{"formula": "UCoGa5", "sg": "#123", "case": "Co-site Ni, 1-in-4 replacement", "xc": "hybrid DFT (HSE06)", "substitution energy [eV]": -0.6}
{"formula": "Pd5AuAs", "sg": "P4/mmm", "case": "neutral Pd vacancy (11-fold site), 28-atom cell", "xc": "DFT-PBEsol", "density of states within about 0.4 eV of the Fermi level [states/eV per atom]": 0.550}
{"formula": "TiRuCoGe", "sg": "#216", "case": "neutral missing Ru atom, supercell size: 32 atoms, reference: pure elements", "xc": "DFT (r2SCAN)", "formation energy [eV]": 1.2}
{"formula": "Rb2NbBr2I4", "sg": "#12", "xc": "DFT-PBEsol", "formation energy [eV per atom]": -1.2}
{"formula": "ZrNb3CN3", "sg": "#156", "xc": "MS-B86bl", "density of states within about 0.2 eV of the Fermi level [states/eV per atom]": 0.417}
{"formula": "In4NP3", "sg": "#25", "case": "N-site O, 1-in-4 replacement", "xc": "DFT (r2SCAN)", "lattice constant a [Å]": 4.049, "lattice constant b [Å]": 8.099, "lattice constant c [Å]": 5.605, "mean distance from the doped site to its 4 nearest neighbours [Å]": 2.328, "change in volume per atom [%]": 0.675}
{"formula": "TaMn2Ge", "sg": "Fm-3m", "case": "(110) surface, 6.2 Å film", "xc": "WC", "work function [eV]": 4.3}
{"formula": "Nb", "case": "Pt at a substitutional site, 1-in-32 replacement", "xc": "BEEF-vdW", "substitution energy [eV]": -1.6}
{"formula": "Ag3Zn3Ga2", "sg": "#12", "xc": "DFT (r2SCAN)", "density of states within about 0.2 eV of the Fermi level [states/eV per atom]": 0.263}
{"formula": "Na2TlInS4", "sg": "#10", "case": "S-site Se (next to 2 In, 3 Na and 1 Tl), 1-in-16 replacement", "xc": "r2SCAN+D3(BJ)+SOC", "substitution energy [eV]": 0.3}
{"formula": "Y2Cu3Al2", "sg": "#12", "xc": "DFT (LDA)", "density of states within about 0.4 eV of the Fermi level [states/eV per atom]": 0.595}
{"formula": "Sr4Pt4InGaSn6", "sg": "#1", "xc": "DFT-PBEsol", "density of states within about 0.4 eV of the Fermi level [states/eV per atom]": 0.366, "energy of mixing from Sr2Pt2InSn3 and Sr2Pt2GaSn3 in the Cm structure [meV/atom]": 1.412}
{"formula": "Zr2FeSi2 (100) surface", "sg": "#127", "case": "9.2 Å thick layer", "xc": "r2SCAN+rVV10", "surface energy [J/m²]": 2.4}
{"formula": "MoVPt2Se8", "sg": "#3", "xc": "rVV10", "formation energy [eV per atom]": -0.4}
{"formula": "wurtzite AlN", "sg": "P63mc", "case": "Mn substituting for Al, 1 in 36", "xc": "r2SCAN+rVV10", "net spin moment of the cell [μB]": 4, "largest spin moment on one atom [μB]": 3.284}
{"formula": "A15 V3Al", "case": "Al-site Re, doped with 25% rhenium", "xc": "DFT-PBEsol", "density of states within about 0.4 eV of the Fermi level [states/eV per atom]": 1.158}
{"formula": "Ag2GeTe3 (010) surface", "sg": "#9", "case": "20.0 Å thick layer", "xc": "mBEEF", "ionization energy [eV]": 5.2}
{"formula": "TiV3O6", "sg": "#160", "xc": "PBEsol+DMFT", "largest lasting moment of a d shell in the paramagnet [μB]": 0.540, "largest instantaneous moment of a d shell [μB]": 1.674}
{"formula": "Ga12Al4P4SiSb11", "sg": "#44", "xc": "r2SCAN+rVV10", "theoretical widest gap near the Fermi level [eV]": 0.337, "theoretical gap between filled and empty levels [eV]": 0.000}
{"formula": "Hf2PtS3Se3", "case": "neutral missing S atom (site 2 of 3) in a sheet, 27 atoms per supercell", "xc": "optB86b-vdW", "ionization energy [eV]": 5.8}
{"formula": "ZrPt2S6", "sg": "#12", "case": "free-standing 2D crystal, 1 monolayer", "xc": "vdW-DF3-opt2", "electron affinity [eV]": 5.0}
{"formula": "ErOs2Si2 (100) surface", "sg": "#139", "case": "6.2 Å thick layer", "xc": "DFT (r2SCAN)", "density of states within about 0.2 eV of the Fermi level [states/eV per atom]": 1.274, "spin polarisation near the Fermi level [%]": -46.72, "largest spin moment on one atom [μB]": 2.893}
{"formula": "Y2Pd4Sn (10-11) surface", "sg": "#166", "case": "7.7 Å thick layer", "xc": "DFT (r2SCAN)", "density of states within about 0.2 eV of the Fermi level [states/eV per atom]": 0.539}
{"formula": "CdZn2O3", "sg": "#6", "case": "O-site N (site 4 of 6), doped with 8.33% nitrogen", "xc": "hybrid DFT (HSE06)", "theoretical widest gap near the Fermi level [eV]": 1.244, "theoretical gap between filled and empty levels [eV]": 1.244, "net spin moment of the cell [μB]": 1, "largest spin moment on one atom [μB]": 0.640}
{"formula": "Zr5GaSn3", "sg": "P63/mcm", "case": "Al substituting for Sn, 1 in 12", "xc": "hybrid DFT (HSE06)", "density of states within about 0.4 eV of the Fermi level [states/eV per atom]": 0.518}
{"formula": "Na3WO4Cl", "sg": "#129", "case": "O-site P, 1-in-16 replacement", "xc": "DFT-PBEsol", "substitution energy [eV]": 5.8}
{"formula": "NaIn2BiI6", "sg": "R3", "case": "neutral I vacancy (site 1 of 2), 30-atom cell", "xc": "DSH", "theoretical widest gap near the Fermi level [eV]": 2.083, "theoretical gap between filled and empty levels [eV]": 2.083, "net spin moment of the cell [μB]": 1, "largest spin moment on one atom [μB]": 0.491}
{"formula": "Mg3Y3CuZnGa", "sg": "#143", "case": "neutral Ga-on-Y antisite defect, supercell size: 27 atoms, reference: pure elements", "xc": "PET-OMat-S (machine-learned potential)", "formation energy [eV]": 1.2}
{"formula": "Ni3GeSe4", "sg": "#121", "xc": "DFT (r2SCAN)", "density of states within about 0.2 eV of the Fermi level [states/eV per atom]": 0.721}
{"formula": "Ta19VMo12", "sg": "#107", "xc": "hybrid DFT (HSE06)", "density of states within about 0.4 eV of the Fermi level [states/eV per atom]": 0.739}
{"formula": "TiMoCN", "sg": "#164", "case": "neutral Ti-on-Mo antisite defect, supercell size: 32 atoms, reference: pure elements", "xc": "hybrid DFT (HSE06)", "remark": "doubtful: it includes the strain energy of another functional's geometry", "formation energy [eV]": -1.4}
{"formula": "CsNiC2N2Br", "sg": "I4/mmm", "case": "neutral C-on-N antisite, 28-atom cell, from the pure elements", "xc": "DFT (LDA)", "remark": "doubtful: it includes the strain energy of another functional's geometry", "formation energy [eV]": 3.3}